DFT results

At the HSE06-D3(BJ)//r2SCAN+rVV10 level, the etch step (*Ge)GeH3 + H(g) → *Ge• + GeH4(g) (H• breaking the last Ge-Ge back bond; once the site has reacted with 2 H2) on H-terminated Ge(100)-(2×1) (one H per dimer atom) (in-plane cell area of 1.28 nm²) (remark: its k-points omit Γ, so the gap may be too wide) shows a theoretical initial thin-slab band gap including surface states of 1.86 eV, a slab HOMO energy vs. vacuum before the reaction step of -5.15 eV and a vacuum-referenced lowest unoccupied eigenvalue of the slab prior to the step of -3.30 eV.
According to HSE06-D3(BJ)//r2SCAN+rVV10, the reaction H2 → H* + H* (dissociative adsorption) on bare surface of amorphous InGaZnO4 (simulation cell of area 1.16 nm²) (remark: one patch of a glass that a learned potential made) has a theoretical band gap of the thin slab before the reaction step (surface states included) of 2.99 eV, a slab HOMO energy vs. vacuum before reaction of -8.03 eV, a lowest unoccupied eigenvalue of the slab prior to the step (E_vac = 0) of -5.04 eV and a theoretical transition-state bandgap of the thin slab with surface states included of 3.06 eV.
According to HSE06-D3(BJ)//r2SCAN+rVV10, the etch step (*O)2Si(OH)2 + H2O(g) → (*O)Si(OH)3 + *OH (H2O breaking the Si-O back bond, with a neighbouring group of the surface as the proton's relay; once the site has reacted with 1 H2O) on α-cristobalite SiO2(101) with 4.9 single silanols per nm² (1.63 nm² cell) has a theoretical initial thin-slab band gap including surface states of 7.73 eV, a slab HOMO energy vs. vacuum before the reaction step of -9.36 eV, a vacuum-referenced lowest unoccupied eigenvalue of the slab prior to the step of -1.63 eV and a theoretical transition-state bandgap of the thin slab with surface states of 6.87 eV.
According to HSE06-D3(BJ)//r2SCAN+rVV10, the etch step (*Si)SiH2Cl → *SiCl + SiH2(g) (SiH2 leaving) on hydrogen-terminated silicon (111) with one Si-H bond per top-layer atom (in-plane cell area of 1.15 nm²) (remark: its k-points omit Γ, so the gap may be too wide) has a theoretical initial thin-slab band gap including surface states of 1.85 eV, a slab HOMO energy vs. vacuum before the reaction step of -5.50 eV, a vacuum-referenced lowest unoccupied eigenvalue of the slab prior to the step of -3.64 eV, a theoretical thin-slab E_gap incl. surface states after reaction and desorption of any volatile product of 1.85 eV, a position of the slab's highest occupied electronic level after the step and loss of any gaseous product (vacuum level set to zero) of -5.49 eV and a lowest unoccupied orbital energy ε_LUMO of the slab relative to E_vac (post-step, any volatile product removed) of -3.64 eV.
According to HSE06-D3(BJ)//r2SCAN+rVV10, the etch step SOCl2(g) → Cl (on 1 Si) + SOCl (on 1 N), with the surface's N-Si parted (SOCl2 breaking its S-Cl bond) on bare (10-10) surface of β-Si3N4 (in-plane cell area of 1.32 nm²) has a theoretical initial thin-slab band gap including surface states of 2.73 eV, a slab HOMO energy vs. vacuum before the reaction step of -5.69 eV, a vacuum-referenced lowest unoccupied eigenvalue of the slab prior to the step of -2.96 eV and a theoretical gap between the highest occupied and lowest unoccupied levels of the thin slab with adsorbed products, including surface states of 2.82 eV.
At the HSE06-D3(BJ)//r2SCAN+rVV10 level, the etch step NF3(g) → 3 F (each on 1 Ga) + N (on 1 N), which frees N2 (NF3 breaking its N-F bond) on bare (10-10) surface of GaN (in-plane cell area of 0.99 nm²) shows a theoretical initial thin-slab band gap including surface states of 2.82 eV, a slab HOMO energy vs. vacuum before the reaction step of -6.32 eV, a vacuum-referenced lowest unoccupied eigenvalue of the slab prior to the step of -3.50 eV, a theoretical transition-state bandgap of the thin slab with surface states of 1.55 eV and a theoretical gap between the highest occupied and lowest unoccupied levels of the thin slab with adsorbed products, including surface states of 2.58 eV.
According to HSE06-D3(BJ)//r2SCAN+rVV10, the etch step HBr(g) → Br (on 1 Zr) + H (on 1 O) (HBr splitting its H-Br bond, starting over Zr and O) on hydroxylated monoclinic ZrO2(-111), with 4.5 bridging OH per nm² (in-plane cell area of 1.33 nm²) has a theoretical initial thin-slab band gap including surface states of 5.54 eV, a slab HOMO energy vs. vacuum before the reaction step of -7.23 eV, a vacuum-referenced lowest unoccupied eigenvalue of the slab prior to the step of -1.69 eV and a theoretical gap between the highest occupied and lowest unoccupied levels of the thin slab with adsorbed products, including surface states of 5.08 eV.
According to HSE06-D3(BJ)//r2SCAN+rVV10, the etch step *AlF3 + HF(g) → *AlF3-F + H (on 1 O) (HF splitting its H-F bond) on fluorinated α-Al2O3(1-102), with 8.2 terminal F and 8.2 bridging F per nm² (in-plane cell area of 1.22 nm²) (remark: the saddle covers only a later part of the step; the surface is metastable, as it has a lower form) has a theoretical transition-state bandgap of the thin slab with surface states of 7.39 eV.
At the HSE06-D3(BJ)//r2SCAN+rVV10 level, a neutral In atom on Si's site in H-terminated Si(110) (simulation cell of area 1.25 nm²) (remark: its electronic state is in doubt; its k-points omit Γ, so the gap may be too wide) shows a theoretical gap of the thin slab with its surface states (with In in the third atomic layer) of 0.22 eV, a highest occupied level of the slab (with In in the third atomic layer, relative to vacuum) of -5.21 eV, a lowest unoccupied level of the slab (with In in the third atomic layer, relative to vacuum) of -4.99 eV, a theoretical gap of the thin slab with its surface states (with In in the fourth atomic layer) of 0.20 eV, a highest occupied level of the slab (with In in the fourth atomic layer, relative to vacuum) of -5.15 eV and a lowest unoccupied level of the slab (with In in the fourth atomic layer, relative to vacuum) of -4.95 eV.
At the HSE06-D3(BJ)//r2SCAN+rVV10 level, the etch step COF2(g) → COF (on 1 O and 1 Zn) + F (on 2 Zn) (COF2 breaking its C-F bond) on clean wurtzite ZnO(10-10) surface (in-plane cell area of 1.34 nm²) shows a theoretical initial thin-slab band gap including surface states of 2.51 eV, a slab HOMO energy vs. vacuum before the reaction step of -6.72 eV, a vacuum-referenced lowest unoccupied eigenvalue of the slab prior to the step of -4.21 eV and a theoretical gap between the highest occupied and lowest unoccupied levels of the thin slab with adsorbed products, including surface states of 2.55 eV.
At the r2SCAN+rVV10 level, the reaction O-H* + GaMe3 → O-GaMe2* + CH4 (first ligand exchange) on hydroxylated monoclinic HfO2(001), with 7.6 bridging OH per nm² (simulation cell of area 1.06 nm²) shows a theoretical band gap of the thin slab before the reaction step (surface states included) of 4.80 eV, a theoretical transition-state bandgap of the thin slab with surface states included of 4.31 eV and a theoretical E_gap (thin slab, incl. surface states, after reaction, any gas product removed) of 4.39 eV.
According to r2SCAN+rVV10, the etch step ClF3(g) → ClF2 (near the surface, with no covalent bond to it) + F (on 1 B), where the ClF2 is held as an anion (ClF3 breaking its Cl-F bond) on monolayer h-BN (in-plane cell area of 1.35 nm²) has a theoretical initial thin-slab band gap including surface states of 5.59 eV, a theoretical transition-state bandgap of the thin slab with surface states of 0.30 eV and a theoretical gap between the highest occupied and lowest unoccupied levels of the thin slab with adsorbed products, including surface states of 0.17 eV.
According to HSE06-D3(BJ)//r2SCAN+rVV10, the etch step HF(g) → F (on 1 In) + H (on 1 O) (HF splitting its H-F bond, starting over In and O) on hydroxylated bixbyite In2O3(111), with 3.4 bridging OH per nm² (1.78 nm² cell) has a theoretical initial thin-slab band gap including surface states of 2.70 eV, a slab HOMO energy vs. vacuum before the reaction step of -6.47 eV, a vacuum-referenced lowest unoccupied eigenvalue of the slab prior to the step of -3.77 eV and a theoretical gap between the highest occupied and lowest unoccupied levels of the thin slab with adsorbed products, including surface states of 2.67 eV.
According to r2SCAN+rVV10, a neutral In atom on Al's site in clean AlN(0001)-2×2 with Al adatoms (1.00 nm² cell) (remark: its k-points omit Γ, so the gap may be too wide) has a theoretical gap of the thin slab with its surface states (with In in the fifth atomic layer) of 1.44 eV.
According to HSE06-D3(BJ)//r2SCAN+rVV10, the reaction N-H* + BCl3 → N-BCl2* + HCl (first ligand exchange) on NH2/H-terminated AlN(10-10) (one NH2 per surface Al, one H per surface N) (simulation cell of area 0.93 nm²) has a theoretical band gap of the thin slab before the reaction step (surface states included) of 4.92 eV, a slab HOMO energy vs. vacuum before reaction of -5.92 eV, a lowest unoccupied eigenvalue of the slab prior to the step (E_vac = 0) of -1.00 eV, a theoretical E_gap (thin slab, incl. surface states, after reaction, any gas product removed) of 4.88 eV, a top of the slab's occupied states referenced to vacuum after the step once any gaseous product has left of -6.65 eV and a lowest unoccupied eigenvalue of the final-state slab (E_vac = 0, any gas-phase product removed) of -1.77 eV.
According to HSE06-D3(BJ)//r2SCAN+rVV10, the etch step *OH + *OH → *O + H2O(g) (H2O forming from OH and a neighbouring OH; once the site has reacted with 2 HBr) on bare (100) surface of MgO (in-plane cell area of 1.41 nm²) has a theoretical thin-slab E_gap incl. surface states after reaction and desorption of any volatile product of 3.39 eV, a position of the slab's highest occupied electronic level after the step and loss of any gaseous product (vacuum level set to zero) of -6.17 eV and a lowest unoccupied orbital energy ε_LUMO of the slab relative to E_vac (post-step, any volatile product removed) of -2.78 eV.
At the HSE06-D3(BJ)//r2SCAN+rVV10 level, the etch step (*C)3Si(OH) + H2O(g) + H2O(g) → (*C)2Si(OH)2 + *CH + H2O(g) (H2O breaking the Si-C back bond, with a second H2O as the proton's relay) on 4H-SiC(0001) slab with one OH adsorbed on each top-layer Si atom (in-plane cell area of 0.98 nm²) (remark: on the hexagonally stacked one of this polytype's two terraces) shows a theoretical initial thin-slab band gap including surface states of 3.38 eV, a slab HOMO energy vs. vacuum before the reaction step of -6.29 eV, a vacuum-referenced lowest unoccupied eigenvalue of the slab prior to the step of -2.91 eV, a theoretical thin-slab E_gap incl. surface states after reaction and desorption of any volatile product of 3.34 eV, a position of the slab's highest occupied electronic level after the step and loss of any gaseous product (vacuum level set to zero) of -6.29 eV and a lowest unoccupied orbital energy ε_LUMO of the slab relative to E_vac (post-step, any volatile product removed) of -2.95 eV.
At the HSE06-D3(BJ)//r2SCAN+rVV10 level, a neutral Ga atom on Al's site in H-covered AlN(0001) (H on three top atoms in four, 1.00 nm² cell) (remark: its k-points omit Γ, so the gap may be too wide) shows a theoretical gap of the thin slab with its surface states (with Ga in the third atomic layer) of 4.84 eV, a highest occupied level of the slab (with Ga in the third atomic layer, relative to vacuum) of -8.66 eV, a lowest unoccupied level of the slab (with Ga in the third atomic layer, relative to vacuum) of -3.82 eV, a theoretical gap of the thin slab with its surface states (with Ga in the fifth atomic layer) of 4.81 eV, a highest occupied level of the slab (with Ga in the fifth atomic layer, relative to vacuum) of -8.65 eV and a lowest unoccupied level of the slab (with Ga in the fifth atomic layer, relative to vacuum) of -3.84 eV.
According to HSE06-D3(BJ)//r2SCAN+rVV10, the etch step HBr(g) → Br (on 1 Ga) + H (on 1 OH) (HBr splitting its H-Br bond, starting over Ga and O) on hydroxylated β-Ga2O3(010), with 5.8 terminal OH and 5.8 bridging OH per nm² (in-plane cell area of 1.37 nm²) has a theoretical initial thin-slab band gap including surface states of 4.62 eV, a slab HOMO energy vs. vacuum before the reaction step of -7.80 eV, a vacuum-referenced lowest unoccupied eigenvalue of the slab prior to the step of -3.18 eV and a theoretical gap between the highest occupied and lowest unoccupied levels of the thin slab with adsorbed products, including surface states of 3.70 eV.